Crystal & Symmetry & Method & Result \\
\hline
monoclinic Ca$_2$PdAs & P2$_1$/m & r²SCAN & atomic volume 23.9 Å3/atom \\
monoclinic BaV$_2$MoO$_8$ & C2/m & r2SCAN+U & net magnetization 0.00 μ_B/atom \\